Computed values

Task: estimate the r2SCAN meta-GGA result for a neutral Cu interstitial in SrCuSb in P63/mmc (24-atom cell, from the pure elements) (remark: doubtful: it includes the strain energy of another functional's geometry).
Answer: defect formation energy 2.05 eV